Relaxed structures from a DFT study of Pd on Zn's site in MgZn7Se8 (F-43m)

They can include metastable forms and reference structures, such as a clean host or a free molecule. Learned potentials proposed many of the starting structures, and made any amorphous part.

A periodic cell (Mg4PdSe32Zn27, charge +3, net moment 1 μB), relaxed in DD-RSH-CAM:
64
Lattice="0 11.4043 0 -11.4043 0 0 0 0 11.4043" pbc="T T T"
Zn -2.847 8.556 0.007
Se -4.269 1.431 1.427
Se -9.947 1.456 1.445
Se -7.147 4.257 1.429
Se -1.426 4.274 1.424
Se -9.973 7.134 1.426
Se -4.248 7.156 1.442
Se -7.129 9.976 1.424
Se -1.442 9.962 1.44
Zn -5.759 2.818 2.819
Zn -0.002 2.841 2.843
Zn -8.586 5.644 2.819
Zn -2.826 5.738 2.821
Zn -5.665 8.577 2.822
Zn -0.011 8.554 2.845
Zn -8.562 11.401 2.842
Zn -2.85 11.393 2.846
Se -7.154 1.443 4.246
Se -9.959 4.249 4.246
Se -1.447 7.155 4.245
Se -4.248 9.956 4.246
Se -1.431 1.432 4.266
Se -4.277 4.277 4.269
Se -7.126 7.126 4.269
Se -9.972 9.973 4.266
Zn -11.401 0.001 5.714
Mg -5.694 0.002 5.69
Zn -8.567 2.835 5.662
Mg -11.402 5.709 5.69
Pd -5.667 5.737 5.668
Zn -2.825 8.577 5.663
Zn -2.825 2.82 5.754
Zn -8.584 8.578 5.753
Se -9.963 1.439 7.121
Se -4.25 1.445 7.15
Se -7.087 4.315 7.085
Se -1.435 4.259 7.142
Se -4.272 7.13 7.128
Se -9.959 7.154 7.149
Se -7.144 9.967 7.141
Se -1.426 9.977 7.126
Zn -8.558 0.002 8.554
Zn -11.4 2.844 8.554
Zn -5.665 2.836 8.566
Zn -2.822 5.646 8.584
Zn -8.568 5.737 8.565
Zn -5.757 8.58 8.584
Zn 0 8.557 8.557
Zn -2.846 11.403 8.557
Se -1.448 1.457 9.944
Se -9.946 9.955 9.944
Se -7.125 1.439 9.959
Se -4.249 4.25 9.957
Se -9.964 4.278 9.959
Se -1.428 7.136 9.97
Se -7.154 7.154 9.956
Se -4.268 9.975 9.97
Mg -11.398 0.005 11.394
Zn -5.719 0.002 11.398
Zn -8.56 2.843 11.394
Zn -2.846 2.841 11.403
Zn -11.401 5.684 11.398
Mg -5.694 5.71 11.398
Zn -8.561 8.556 11.402

A periodic cell (Mg4PdSe32Zn27, charge +2), relaxed in DD-RSH-CAM:
64
Lattice="0 11.4043 0 -11.4043 0 0 0 0 11.4043" pbc="T T T"
Zn -8.568 2.821 0.005
Zn -8.571 8.601 0.043
Zn -5.714 11.373 0.003
Se -4.268 1.415 1.432
Se -1.385 4.245 1.394
Se -7.138 4.255 1.409
Se -4.22 7.201 1.375
Se -1.429 9.965 1.43
Se -9.936 1.433 1.479
Se -9.958 7.131 1.458
Se -7.117 9.965 1.49
Zn -2.7 5.836 2.675
Zn -5.716 2.859 2.804
Zn -8.567 5.609 2.818
Zn -5.63 8.531 2.839
Zn -2.834 11.384 2.845
Zn -8.514 0.034 2.902
Zn -11.384 2.837 2.864
Zn -11.373 8.602 2.852
Se -4.159 4.459 4.11
Se -1.416 7.182 4.232
Se -1.437 1.432 4.272
Se -7.122 1.529 4.284
Se -9.952 4.255 4.27
Se -7 6.985 4.347
Se -9.915 9.959 4.302
Se -4.256 9.952 4.254
Zn -2.891 8.501 5.646
Mg -5.69 0.022 5.687
Zn -8.562 2.881 5.733
Zn -2.843 2.884 5.693
Pd -5.696 5.412 5.676
Mg -11.397 5.728 5.688
Zn -0.011 11.377 5.713
Zn -8.526 8.516 5.769
Se -4.415 6.966 7.044
Se -9.978 1.425 7.126
Se -4.284 1.527 7.116
Se -1.434 4.262 7.122
Se -1.496 9.945 7.098
Se -7.139 9.97 7.131
Se -9.975 7.164 7.164
Se -7.223 4.42 7.274
Zn -2.891 0.027 8.495
Zn -0.02 2.827 8.546
Zn -0.029 8.584 8.534
Zn -5.713 2.85 8.6
Zn -2.838 5.597 8.576
Zn -5.802 8.532 8.556
Zn -8.571 11.391 8.554
Zn -8.691 5.783 8.705
Se -1.474 1.427 9.923
Se -1.451 7.127 9.933
Se -4.3 9.967 9.903
Se -7.141 1.409 9.98
Se -10.029 4.242 10.015
Se -4.26 4.237 9.98
Se -7.186 7.179 10.008
Se -9.968 9.95 9.951
Zn -2.829 8.614 11.341
Mg -11.393 0.026 11.392
Zn -2.839 2.819 11.401
Mg -5.691 5.728 11.393
Zn -0.006 5.712 11.403

A periodic cell (Mg4PdSe32Zn27, net moment 2 μB), relaxed in DD-RSH-CAM with forces of up to 0.17 eV/Å left:
64
Lattice="0 11.4043 0 -11.4043 0 0 0 0 11.4043" pbc="T T T"
Zn -8.559 2.846 0.01
Zn -0.013 5.701 0.008
Zn -5.703 11.392 0.008
Se -4.282 1.437 1.425
Se -7.141 4.261 1.439
Se -1.427 4.274 1.426
Se -9.968 7.121 1.424
Se -4.24 7.165 1.417
Se -7.129 9.976 1.426
Se -1.439 9.963 1.436
Se -9.958 1.447 1.46
Zn -2.839 0.017 2.836
Zn -2.828 5.738 2.821
Zn -11.387 8.564 2.836
Zn -5.668 8.575 2.823
Zn -8.545 0.007 2.86
Zn -11.398 2.86 2.861
Zn -5.7 2.875 2.859
Zn -8.531 5.701 2.857
Se -4.261 4.345 4.249
Se -7.063 7.14 4.248
Se -1.426 7.164 4.237
Se -4.24 9.979 4.237
Se -1.429 1.44 4.278
Se -7.147 1.466 4.255
Se -9.936 4.255 4.256
Se -9.964 9.974 4.277
Mg -5.694 0.011 5.692
Zn -8.582 2.819 5.726
Zn -2.867 2.878 5.692
Pd -5.761 5.643 5.742
Mg -11.393 5.708 5.69
Zn -8.526 8.536 5.691
Zn -2.839 8.564 5.667
Zn -0.013 11.39 5.697
Se -10.007 1.396 7.136
Se -4.257 1.468 7.144
Se -1.443 4.261 7.136
Se -9.938 7.148 7.143
Se -4.27 7.129 7.062
Se -7.144 9.96 7.136
Se -1.433 9.972 7.119
Se -7.223 4.181 7.231
Zn -2.864 0.003 8.539
Zn -2.865 5.698 8.527
Zn -11.402 8.541 8.538
Zn -5.705 8.534 8.524
Zn -5.723 2.817 8.59
Zn -0.015 2.844 8.552
Zn -8.59 5.681 8.586
Zn -8.559 11.386 8.553
Se -4.256 4.254 9.941
Se -7.152 7.148 9.94
Se -7.143 1.396 10.003
Se -1.463 1.444 9.953
Se -10.009 4.261 10.003
Se -1.428 7.121 9.96
Se -9.96 9.938 9.954
Se -4.285 9.973 9.959
Mg -11.396 0.007 11.393
Zn -2.859 2.855 11.399
Mg -5.696 5.709 11.391
Zn -8.548 8.543 11.4
Zn -2.838 8.566 11.378

A periodic cell (Mg4PdSe32Zn27, charge -1, net moment 1 μB), relaxed in DD-RSH-CAM:
64
Lattice="0 11.4043 0 -11.4043 0 0 0 0 11.4043" pbc="T T T"
Zn -5.701 0 0.01
Zn -2.853 2.848 0.002
Zn -0.002 5.697 0.009
Se -4.277 1.423 1.424
Se -7.153 4.249 1.413
Se -1.421 4.276 1.42
Se -9.986 7.132 1.411
Se -4.238 7.166 1.418
Se -7.128 9.987 1.416
Se -1.437 9.973 1.447
Se -9.959 1.446 1.455
Zn -5.694 2.873 2.846
Zn -8.552 5.704 2.827
Zn -2.855 5.706 2.838
Zn -5.706 8.547 2.837
Zn -2.855 0.001 2.859
Zn -0.006 2.85 2.86
Zn -11.4 8.557 2.851
Zn -8.55 11.403 2.857
Se -7.151 1.454 4.244
Se -9.953 4.246 4.242
Se -4.279 4.303 4.211
Se -7.13 7.126 4.182
Se -1.443 7.161 4.245
Se -1.434 1.432 4.284
Se -9.974 9.978 4.278
Se -4.247 9.951 4.25
Zn -8.509 8.51 5.65
Mg -5.693 0.007 5.69
Zn -0.003 -0.001 5.694
Zn -8.553 2.85 5.725
Zn -2.892 2.904 5.66
Mg -11.394 5.709 5.686
Pd -5.726 5.697 5.723
Zn -2.851 8.547 5.725
Se -9.989 1.408 7.123
Se -4.25 1.469 7.138
Se -1.449 4.262 7.135
Se -9.937 7.153 7.138
Se -7.134 9.936 7.128
Se -1.41 9.994 7.123
Se -7.204 4.198 7.211
Se -4.193 7.181 7.193
Zn -2.855 0.013 8.534
Zn -0.011 2.85 8.533
Zn -11.39 8.552 8.535
Zn -8.542 11.384 8.528
Zn -5.728 2.846 8.567
Zn -8.564 5.671 8.566
Zn -2.833 5.729 8.566
Zn -5.661 8.549 8.551
Se -1.449 1.45 9.95
Se -7.154 7.16 9.944
Se -9.951 9.959 9.948
Se -7.135 1.397 9.986
Se -4.239 4.247 9.952
Se -10.005 4.263 9.99
Se -1.392 7.142 9.991
Se -4.265 10.008 9.985
Mg -11.396 0.008 11.396
Zn -8.562 2.836 11.392
Mg -5.693 5.709 11.387
Zn -8.551 8.552 11.399
Zn -2.834 8.573 11.39

A periodic cell (Mg4PdSe32Zn27, charge -2), relaxed in DD-RSH-CAM:
64
Lattice="0 11.4043 0 -11.4043 0 0 0 0 11.4043" pbc="T T T"
Zn -2.866 8.54 0.001
Se -9.961 1.444 1.439
Se -4.286 1.403 1.406
Se -7.153 4.251 1.441
Se -1.424 4.261 1.41
Se -10.002 7.12 1.406
Se -7.145 9.981 1.41
Se -1.448 9.957 1.438
Se -4.258 7.148 1.453
Zn -0.006 2.847 2.854
Zn -5.66 2.877 2.87
Zn -2.889 5.644 2.876
Zn -8.527 5.745 2.87
Zn -5.762 8.517 2.876
Zn -0.013 8.537 2.851
Zn -8.559 11.4 2.854
Zn -2.869 11.392 2.851
Se -7.159 1.452 4.237
Se -9.953 4.247 4.237
Se -1.465 7.145 4.245
Se -4.261 9.941 4.245
Se -1.421 1.405 4.266
Se -4.269 4.257 4.255
Se -7.147 7.136 4.256
Se -10 9.985 4.266
Zn -2.884 2.877 5.645
Zn -8.528 8.522 5.645
Mg -5.704 0.006 5.688
Zn -8.533 2.872 5.736
Pd -5.757 5.646 5.721
Mg -11.4 5.702 5.689
Zn -2.892 8.514 5.747
Zn -0.012 11.394 5.702
Se -9.996 1.409 7.117
Se -4.252 1.453 7.146
Se -1.455 4.253 7.138
Se -4.278 7.128 7.124
Se -9.953 7.154 7.146
Se -7.152 9.95 7.138
Se -1.425 9.981 7.126
Se -7.169 4.237 7.155
Zn -5.753 2.872 8.522
Zn -0.007 2.854 8.533
Zn -8.534 5.654 8.522
Zn -2.888 5.746 8.511
Zn -5.659 8.518 8.511
Zn -0.008 8.537 8.546
Zn -8.551 11.398 8.534
Zn -2.87 11.399 8.546
Se -1.453 1.447 9.947
Se -4.254 4.248 9.941
Se -7.157 7.152 9.941
Se -9.958 9.952 9.948
Se -7.136 1.41 9.981
Se -9.995 4.27 9.981
Se -1.423 7.119 9.987
Se -4.287 9.982 9.987
Mg -0.001 0.001 11.392
Zn -2.871 2.846 11.397
Zn -8.55 2.855 11.397
Mg -5.702 5.704 11.392
Zn -0.012 5.681 11.402
Zn -8.56 8.534 11.397
Zn -5.725 11.393 11.402

A periodic cell (Mg4PdSe32Zn27, charge +4), relaxed in DD-RSH-CAM with forces of up to 0.12 eV/Å left:
64
Lattice="0 11.4043 0 -11.4043 0 0 0 0 11.4043" pbc="T T T"
Zn -2.831 2.831 0.02
Mg -5.696 5.707 0.008
Zn -2.855 8.546 0.029
Zn -8.594 8.563 0.002
Se -4.27 1.417 1.431
Se -9.958 1.463 1.44
Se -7.16 4.256 1.427
Se -1.443 4.279 1.449
Se -10.002 7.142 1.434
Se -7.149 9.971 1.428
Se -1.454 9.957 1.446
Se -4.269 7.144 1.464
Zn -5.824 2.759 2.779
Zn -0.004 2.843 2.845
Zn -8.624 5.626 2.789
Zn -2.849 5.744 2.837
Zn -5.669 8.588 2.814
Zn -8.599 11.394 2.832
Zn -0.053 8.542 2.858
Zn -2.856 11.377 2.854
Se -7.166 1.405 4.247
Se -9.965 4.258 4.25
Se -1.436 1.425 4.259
Se -4.365 4.202 4.321
Se -7.187 7.11 4.299
Se -1.482 7.131 4.273
Se -4.265 9.939 4.256
Se -10.004 9.966 4.26
Zn -8.579 2.819 5.607
Pd -5.609 5.798 5.61
Zn -0.005 0.01 5.728
Mg -0.004 5.709 5.693
Zn -2.843 8.572 5.661
Mg -5.697 11.388 5.693
Zn -2.802 2.778 5.788
Zn -8.626 8.617 5.782
Se -6.923 4.408 6.967
Se -9.955 1.469 7.117
Se -1.451 4.265 7.138
Se -9.965 7.149 7.145
Se -1.437 9.957 7.127
Se -4.239 1.408 7.15
Se -4.348 7.105 7.198
Se -7.162 9.978 7.151
Zn -8.581 0.019 8.56
Zn -5.573 2.798 8.601
Zn -0.005 2.85 8.555
Zn -2.803 5.624 8.618
Zn -8.571 5.785 8.573
Zn -5.818 8.624 8.639
Zn 0 8.556 8.562
Zn -2.828 11.382 8.579
Se -7.131 1.467 9.937
Se -1.449 1.461 9.945
Se -9.953 4.286 9.933
Se -9.958 9.962 9.943
Se -4.239 4.255 9.984
Se -1.435 7.144 9.98
Se -7.162 7.15 9.987
Se -4.269 9.97 9.99
Zn -5.745 0.01 11.393
Mg -0.008 0.002 11.401
Zn -8.58 2.846 11.387
Zn -0.005 5.672 11.394

A periodic cell (Mg4PdSe32Zn27, charge +2, net moment 2 μB), relaxed in DD-RSH-CAM:
64
Lattice="0 11.4043 0 -11.4043 0 0 0 0 11.4043" pbc="T T T"
Zn -2.857 8.547 0.007
Se -4.273 1.43 1.428
Se -9.949 1.455 1.448
Se -7.146 4.258 1.44
Se -1.428 4.273 1.424
Se -9.974 7.131 1.427
Se -7.131 9.976 1.424
Se -1.446 9.958 1.439
Se -4.254 7.15 1.452
Zn -5.751 2.82 2.824
Zn -0.006 2.839 2.841
Zn -8.585 5.653 2.823
Zn -2.83 5.726 2.826
Zn -5.678 8.574 2.826
Zn -0.011 8.554 2.839
Zn -8.564 11.398 2.841
Zn -2.851 11.393 2.84
Se -7.154 1.441 4.249
Se -9.963 4.249 4.249
Se -1.446 7.152 4.247
Se -4.252 9.957 4.247
Se -1.428 1.424 4.269
Se -4.261 4.261 4.278
Se -7.143 7.142 4.278
Se -9.98 9.976 4.269
Mg -5.696 0.001 5.694
Zn -8.573 2.831 5.663
Zn -2.822 2.81 5.745
Mg -11.403 5.708 5.694
Pd -5.673 5.731 5.673
Zn -8.594 8.581 5.745
Zn -2.827 8.576 5.661
Zn -0.002 11.402 5.707
Se -9.967 1.436 7.126
Se -7.1 4.304 7.096
Se -1.435 4.254 7.146
Se -4.268 7.134 7.131
Se -7.149 9.967 7.145
Se -1.429 9.975 7.131
Se -4.25 1.441 7.157
Se -9.963 7.154 7.157
Zn -8.561 0 8.553
Zn -11.403 2.841 8.554
Zn -5.674 2.835 8.558
Zn -2.83 5.648 8.572
Zn -8.569 5.73 8.559
Zn -5.755 8.572 8.572
Zn -0.006 8.555 8.559
Zn -2.849 11.398 8.559
Se -9.951 9.955 9.95
Se -7.127 1.439 9.965
Se -1.449 1.452 9.95
Se -4.254 4.249 9.958
Se -9.965 4.277 9.966
Se -7.154 7.15 9.957
Se -1.434 7.13 9.974
Se -4.274 9.97 9.974
Mg -11.4 0.003 11.396
Zn -8.559 2.845 11.398
Zn -2.851 2.842 11.399
Mg -5.697 5.706 11.397
Zn -0.001 5.684 11.395
Zn -8.562 8.553 11.398
Zn -5.72 11.403 11.395

A periodic cell (Mg4PdSe32Zn27, charge +1, net moment 1 μB), relaxed in DD-RSH-CAM:
64
Lattice="0 11.4043 0 -11.4043 0 0 0 0 11.4043" pbc="T T T"
Zn -8.558 8.569 0.01
Se -4.276 1.424 1.427
Se -7.152 4.259 1.42
Se -1.407 4.263 1.409
Se -9.975 7.135 1.429
Se -4.241 7.174 1.42
Se -7.125 9.976 1.444
Se -1.439 9.97 1.439
Se -9.95 1.445 1.456
Zn -5.746 2.842 2.812
Zn -8.577 5.66 2.821
Zn -2.772 5.778 2.765
Zn -11.393 8.579 2.842
Zn -5.673 8.554 2.839
Zn -2.846 11.4 2.847
Zn -8.544 0.012 2.863
Zn -11.399 2.842 2.853
Se -9.958 4.248 4.249
Se -4.188 4.287 4.169
Se -1.431 7.171 4.241
Se -4.25 9.952 4.248
Se -1.431 1.429 4.275
Se -7.147 1.475 4.263
Se -7.109 7.078 4.281
Se -9.955 9.973 4.28
Mg -5.689 0.011 5.687
Zn -2.828 2.849 5.734
Zn -8.567 2.861 5.705
Pd -5.669 5.623 5.668
Mg -11.396 5.713 5.686
Zn -8.554 8.548 5.733
Zn -2.851 8.547 5.677
Zn -0.001 11.396 5.709
Se -9.973 1.427 7.126
Se -4.266 1.476 7.144
Se -1.433 4.263 7.143
Se -4.292 7.084 7.118
Se -7.137 9.96 7.133
Se -1.447 9.972 7.12
Se -7.163 4.334 7.166
Se -9.965 7.158 7.154
Zn -2.863 0.01 8.538
Zn -0.008 8.565 8.548
Zn -8.553 11.395 8.546
Zn -0.006 2.839 8.551
Zn -5.702 2.857 8.572
Zn -8.612 5.738 8.612
Zn -2.829 5.662 8.579
Zn -5.741 8.553 8.561
Se -1.457 1.444 9.944
Se -9.951 9.952 9.946
Se -7.132 1.425 9.969
Se -4.248 4.245 9.962
Se -9.994 4.261 9.985
Se -1.429 7.136 9.969
Se -7.161 7.161 9.968
Se -4.281 9.977 9.953
Mg -11.392 0.01 11.389
Zn -8.564 2.835 11.399
Zn -2.847 2.838 11.403
Zn -11.403 5.705 11.4
Mg -5.691 5.712 11.392
Zn -2.837 8.582 11.385
Zn -5.711 11.396 11.401

A periodic cell (Mg4PdSe32Zn27, charge +1, net moment 3 μB), relaxed in DD-RSH-CAM:
64
Lattice="0 11.4043 0 -11.4043 0 0 0 0 11.4043" pbc="T T T"
Zn -8.558 8.561 0.003
Se -4.273 1.425 1.424
Se -9.949 1.453 1.448
Se -7.146 4.257 1.43
Se -1.422 4.271 1.42
Se -9.975 7.13 1.425
Se -4.247 7.158 1.441
Se -7.127 9.977 1.426
Se -1.44 9.962 1.437
Zn -8.554 0.001 2.849
Zn -5.739 2.828 2.817
Zn 0 2.844 2.846
Zn -8.579 5.658 2.821
Zn -2.822 5.733 2.817
Zn -5.675 8.57 2.829
Zn 0.001 8.564 2.842
Zn -2.845 11.397 2.843
Se -7.155 1.45 4.247
Se -1.446 7.157 4.245
Se -4.251 9.956 4.248
Se -1.427 1.425 4.27
Se -9.961 4.25 4.251
Se -4.264 4.258 4.258
Se -7.145 7.132 4.259
Se -9.971 9.974 4.272
Mg -5.694 0.01 5.691
Zn -8.568 2.841 5.678
Zn -2.824 2.829 5.733
Mg -11.401 5.713 5.691
Pd -5.676 5.716 5.674
Zn -8.571 8.57 5.737
Zn -2.834 8.569 5.674
Zn -11.401 11.401 5.704
Se -9.969 1.432 7.124
Se -7.108 4.296 7.106
Se -1.436 4.258 7.141
Se -4.263 7.133 7.144
Se -9.959 7.154 7.15
Se -7.145 9.966 7.141
Se -1.429 9.976 7.124
Se -4.25 1.45 7.151
Zn -2.852 0.002 8.549
Zn -11.403 2.846 8.55
Zn -5.68 2.839 8.566
Zn -8.57 5.733 8.567
Zn -2.825 5.658 8.577
Zn -5.743 8.572 8.57
Zn -0.004 8.56 8.553
Zn -8.556 11.402 8.552
Se -1.451 1.453 9.945
Se -9.953 9.954 9.95
Se -7.128 1.431 9.966
Se -4.254 4.25 9.96
Se -9.97 4.274 9.965
Se -1.427 7.131 9.971
Se -7.154 7.155 9.957
Se -4.275 9.975 9.968
Mg -11.396 0.011 11.393
Zn -8.557 2.845 11.397
Zn -2.847 2.843 11.403
Zn -11.4 5.698 11.397
Mg -5.694 5.713 11.397
Zn -2.844 8.565 11.399
Zn -5.708 11.402 11.397
